formula	space group	case	theory	remark	result
ZnO in the flat-layer P6_3/mmc-type hexagonal structure (planarity imposed), with Li on 16.7% and In on 16.7% of cation sites	-	fully relaxed, single Zn$_{32}$Li$_8$In$_8$O$_{48}$ SQS	HSE06 on r²SCAN+rVV10 geometries	not checked against measurements	highest occupied level relative to that of the wurtzite phase, aligned at the anions 0.26 eV; CBM relative to wurtzite CBM (aligned at the anions) 0.11 eV
4H-silicon carbide	-	antisite Si on the C sublattice complexed with the F interstitial (Si$_{C}$–F$_{i}$), h configuration on the C sublattice, M(q = 0) = 1 μ_B, M(q = -1) = 0 μ_B	HSE06	one charge is never the lowest (negative U); such barriers missed their lab check, and real ones can be far lower	classical barrier for electron capture at charge state 0 (configuration-coordinate diagram) 1.04 eV; ΔE$_b$ for e⁻ capture (Marcus), initial charge state 0 0.68 eV; hole capture barrier from Marcus theory (initial charge state -1) 0.13 eV
monoclinic zirconium dioxide	-	Tc-for-Zr substitution (Tc$_{Zr}$), spin state with total moment 2 μB for defect charge +1 and 3 μB for defect charge 0	HISS	the host also self-traps holes; such values missed their lab check	vertical photoluminescence energy for hole capture at charge 0 0.75 eV; E$_{opt}$ (vertical), hole photoionization to the valence band from charge +1 3.87 eV
Co	Fm-3m	free-standing 3 nm thick (111) film, 15 atomic layers, 300 K, current along [10-1], by projection on atomic spheres	PBEsol	-	fraction of the ballistic conductance carried by layer 1 from the top 6.5 %; fraction of the ballistic conductance carried by layer 2 from the top 5.5 %; fraction of the ballistic conductance carried by layer 3 from the top 7.2 %; fraction of the ballistic conductance carried by layer 4 from the top 6.5 %; fraction of the ballistic conductance carried by layer 5 from the top 7.2 %; fraction of the ballistic conductance carried by layer 6 from the top 6.7 %
H-terminated Si(110) except at the reaction site	-	reaction SiH3Cl(g) → SiH3* + Cl* (dissociative adsorption) at two top atoms that face each other across a trough (bare Si and bare Si), surface cell area 1.25 nm²	transition-state theory on r²SCAN+rVV10	this method missed its lab check on barriers	base-10 logarithm of the per-site rate (s⁻¹, per free site) of barrier crossing from the gas at 1 Torr and 400 °C 0.9; base-10 logarithm of the per-site rate (s⁻¹, per free site) of barrier crossing from the gas at 1 Torr and 600 °C 1.4; base-10 logarithm of the per-site rate (s⁻¹, per free site) of barrier crossing from the gas at 1 Torr and 800 °C 1.8; base-10 logarithm of the per-site rate (s⁻¹, per free site) of barrier crossing from the gas at 1 Torr and 1000 °C 2.0; log10 of the surface reaction rate constant in s⁻¹, starting from the adsorbed state, at 400 °C 9.1; log10 of the surface reaction rate constant in s⁻¹, starting from the adsorbed state, at 600 °C 9.8
α-quartz SiO2	P3221	P on Si's site next to a vacancy of Si, net spin 1 μB at charge -2 and 0 μB at charge -3, in a metastable form at charge -2	r2SCAN	one charge is never the lowest (negative U); an unsure charge correction; less sure for a partly filled level; such barriers missed their lab check, and real ones can be far lower	classical barrier for electron capture at charge state -2 (configuration-coordinate diagram) 0.70 eV; ΔE$_b$ for e⁻ capture (Marcus), initial charge state -2 1.00 eV
amorphous Ga-Zn oxide (Ga:Zn = 1:2)	-	O atom (bonded to 4 Zn; 3.31 Å from the defect) at an O vacancy holding one H (charge +1; as H on metal; the missing O was bonded to 1 Ga and 2 Zn; nearest metals Ga at 1.8 Å, Zn at 1.9 Å, Zn at 2.4 Å, Zn at 3.3 Å and Zn at 3.4 Å)	LAK on r²SCAN geometries	such values missed their lab check; a learned potential made the glass	¹⁷O quadrupole coupling C_Q (eQV_zz/h) -1.71 MHz
cubic Y2O3	Ia-3	Zn on Y's site, charge +1, spin 1, on the Y site with 6 O at a mean 2.28 Å, about C2 symmetry	HSE06	a lower, rearranged state exists	combined contribution of all oxygen atoms to the net spin magnetisation 2.06 electrons; combined contribution of all yttrium atoms to the net spin magnetisation -0.05 electrons; combined contribution of all zinc atoms to the net spin magnetisation -0.01 electrons